Computed values

[PET-MAD-S 1.6 (machine-learned potential)] FrRbAg2Te2 (P-3m1) (remark: without LO-TO splitting): top zone-centre optical mode = 126 cm⁻¹
[EAM (force field)] ordered W1.5Mo1.5Al (P-4m2) (remark: doubtful: it relaxed to a cell whose proportions differ from the given one's by over 8%; without LO-TO splitting): top zone-centre optical mode = 309 cm⁻¹
[GGA-PBEsol] Mg2CdHgSe4 (Pm), on the lattice of Mg2CdHgTe4 (remark: without LO-TO splitting): top zone-centre optical mode = 268 cm⁻¹
[r²SCAN] HgZn2SeTe2 (Imm2), +1% uniaxial strain along [010] (remark: without LO-TO splitting): top zone-centre optical mode = 192 cm⁻¹
[LDA] fluorite-type nickel disilicide, +1.2% biaxial strain in the (111) plane (remark: without LO-TO splitting): top zone-centre optical mode = 337 cm⁻¹
[GGA-PBEsol] Ti6N (P-31m) (remark: without LO-TO splitting): top zone-centre optical mode = 575 cm⁻¹
[PET-OMat-S (machine-learned potential)] Sn3Ge2Pb7 (Cm) (remark: without LO-TO splitting): top zone-centre optical mode = 178 cm⁻¹
[r²SCAN] Ra2LaSbO6 (R-3), -0.75% uniaxial strain along [11-20] (remark: without LO-TO splitting): top zone-centre optical mode = 724 cm⁻¹
[r²SCAN+D3(BJ)] ordered BiSI0.75Cl0.25 (Cm), on the lattice of Bi4Se4I3Cl (remark: without LO-TO splitting): top zone-centre optical mode = 240 cm⁻¹
[rVV10] Ca2AsPS6 (R3) (remark: without LO-TO splitting): top zone-centre optical mode = 531 cm⁻¹
[HSE06+D3(BJ)] ordered EuGa0.5Al0.5 (R3m) (remark: without LO-TO splitting): top zone-centre optical mode = 321 cm⁻¹
[GGA-PBEsol] CaMgAgY (F-43m), +3.6% uniaxial strain along [110], other dimensions held (remark: without LO-TO splitting): top zone-centre optical mode = 227 cm⁻¹
[GGA-PBEsol] SrBi2S6 (P-31m), +1% uniaxial strain along [1-100] (remark: without LO-TO splitting): top zone-centre optical mode = 287 cm⁻¹
[r²SCAN] ZnSnBi2 (I-42d) (remark: without LO-TO splitting): top zone-centre optical mode = 170 cm⁻¹
[GGA-PBEsol] LaLu3Te4F4 (Imm2) (remark: without LO-TO splitting): top zone-centre optical mode = 327 cm⁻¹
[HSE06] Ti3AuAl2 (P4/mmm) (remark: without LO-TO splitting): top zone-centre optical mode = 313 cm⁻¹
[GGA-PBEsol] TiTaPtAl3 (Amm2) (remark: without LO-TO splitting): top zone-centre optical mode = 360 cm⁻¹
[HSE06] Pd2In3 (P-3m1) (remark: without LO-TO splitting): top zone-centre optical mode = 176 cm⁻¹
[GGA-PBEsol] RbYIn2I6 (R3) (remark: without LO-TO splitting): top zone-centre optical mode = 155 cm⁻¹
[rVV10] TaWCSe2 (P3m1) (remark: without LO-TO splitting): top zone-centre optical mode = 603 cm⁻¹
[r²SCAN] thortveitite-type scandium pyrogermanate (C2/m), +1.5% biaxial strain in the (100) plane (remark: without LO-TO splitting): top zone-centre optical mode = 1024 cm⁻¹
[GGA-PBEsol] La3SbTe2 (Immm) (remark: without LO-TO splitting): top zone-centre optical mode = 155 cm⁻¹
[GGA-PBEsol] ordered In0.5Al0.5P0.25As0.75 (R3m), +1.12% shear strain between [1-100] and [11-20] (remark: without LO-TO splitting): top zone-centre optical mode = 365 cm⁻¹
[GGA-PBEsol] Ag3NbS2Te2 (C2) (remark: without LO-TO splitting): top zone-centre optical mode = 393 cm⁻¹
[SOGGA11] RbMgH2F (P4/mmm), +2.25% uniaxial strain along [110] (remark: without LO-TO splitting): top zone-centre optical mode = 798 cm⁻¹
[GGA-PBEsol] LaPdAuZn (R3m) (remark: without LO-TO splitting): top zone-centre optical mode = 186 cm⁻¹
[HSE06] RuPt2 (P-3m1) (remark: without LO-TO splitting): top zone-centre optical mode = 211 cm⁻¹
[r²SCAN] VIr2Zn (P4/mmm), +2% biaxial strain in the (001) plane, other dimensions held (remark: without LO-TO splitting): top zone-centre optical mode = 282 cm⁻¹
[GGA-PBEsol] SrPbHf2O6 (Imm2), +2% uniaxial strain along [001] (remark: without LO-TO splitting): top zone-centre optical mode = 788 cm⁻¹
[GAM] ordered GaAs0.5Sb0.5 (P3m1), at 8 GPa (remark: without LO-TO splitting): top zone-centre optical mode = 271 cm⁻¹
[HISS] L12 VPd3 (remark: not the ground state; doubtful; without LO-TO splitting): top zone-centre optical mode = 212 cm⁻¹
[SOGGA] NaCa2BiO (P4/mmm) (remark: without LO-TO splitting): top zone-centre optical mode = 335 cm⁻¹